Formula; Symmetry; expt.; Method; Result
Cs2MnI6; Fm-3m; -; r²SCAN+U; "density 4.69 g/cm³; states at Fermi level 0.554 per eV per atom"
Ba2BiRhN2; P4/mmm; -; r²SCAN+rVV10; "density 6.47 g/cm³; energy above competing phases 153 meV/atom; cohesive energy 4.33 eV/atom; states at Fermi level 0.61 per eV per atom"
AgGaI4; P2_1/c; -; r²SCAN+rVV10; "density 5.21 g/cm³; energy above competing phases 10 meV/atom; cohesive energy 2.47 eV/atom"
BeHF; C2/m; -; r²SCAN+rVV10; "density 1.59 g/cm³; cohesive energy 4.09 eV/atom"
La4O4Te3I4; P2; -; r²SCAN+rVV10; "density 5.40 g/cm³; energy above competing phases 42 meV/atom; cohesive energy 5.22 eV/atom"
Ca(OH)2·H2O; Cm; -; r²SCAN+rVV10; "density 2.11 g/cm³; energy above competing phases 22 meV/atom; cohesive energy 4.17 eV/atom"
NaNiGaF6; P312; -; r²SCAN+U; "density 3.96 g/cm³; energy above competing phases 0 meV/atom"
hexagonal La(OH)3; -; density = 4.45 g/cm³ (hexagonal); r²SCAN+D4; "density 4.47 g/cm³; energy above competing phases -55 meV/atom"
CoBeB; Cmcm; -; PBE; "density 5.56 g/cm³; energy above competing phases 7 meV/atom; cohesive energy 5.28 eV/atom; states at Fermi level 0.40 per eV per atom"
double perovskite Dy2CoTiO6; -; -; r2SCAN; "density 7.79 g/cm³; energy above competing phases 14 meV/atom"
ordered Na0.5Li0.5BaF3; Fm-3m; -; PBE; "density 4.89 g/cm³; energy above competing phases 84 meV/atom; cohesive energy 4.73 eV/atom"
Fe2Ir; I4_1/amd; -; r2SCAN; "density 12.90 g/cm³; energy above competing phases 107 meV/atom; cohesive energy 5.55 eV/atom; states at Fermi level 0.70 per eV per atom"
Sc2PtB; R-3m; -; r2SCAN; "density 7.16 g/cm³; cohesive energy 5.44 eV/atom; states at Fermi level 0.58 per eV per atom"
Li2Mn2OS2; I4/mmm; -; r²SCAN+rVV10; "density 3.26 g/cm³; cohesive energy 4.19 eV/atom"
AgCu3Ge4O12; P2/m; -; r2SCAN; "density 5.13 g/cm³; energy above competing phases 68 meV/atom; cohesive energy 4.48 eV/atom"
Rb2TlCuF6; Fm-3m; -; r2SCAN; "density 5.37 g/cm³; energy above competing phases 55 meV/atom; cohesive energy 3.63 eV/atom"
Hf6InPb; P4/mmm; -; r2SCAN; "density 13.10 g/cm³; energy above competing phases -7 meV/atom; cohesive energy 5.56 eV/atom; states at Fermi level 0.39 per eV per atom"
Eu2CdAs2; Cmc2_1; -; r2SCAN; "density 6.89 g/cm³; energy above competing phases -11 meV/atom; cohesive energy 3.38 eV/atom; states at Fermi level 0.07 per eV per atom"
Ti3Ni20Si6; Fm-3m; -; r2SCAN; "density 7.33 g/cm³; energy above competing phases 106 meV/atom; cohesive energy 5.08 eV/atom; states at Fermi level 0.29 per eV per atom"
ZrNCl; R-3m; -; PBE; "density 3.98 g/cm³; energy above competing phases -167 meV/atom; cohesive energy 6.14 eV/atom"
NaPd3O4; Pm-3n; -; r2SCAN; "density 7.42 g/cm³; energy above competing phases -56 meV/atom; cohesive energy 3.98 eV/atom; states at Fermi level 0.31 per eV per atom"
Pd3Zn2Al; P4/mmm; -; r2SCAN; "density 9.41 g/cm³; energy above competing phases 9 meV/atom; cohesive energy 3.84 eV/atom; states at Fermi level 0.37 per eV per atom"
Sr2Ni3F12; R-3; -; r²SCAN+U; "density 4.33 g/cm³; energy above competing phases 18 meV/atom"
InAsF6; R-3m; -; r2SCAN; "density 4.07 g/cm³; energy above competing phases 282 meV/atom; cohesive energy 3.57 eV/atom"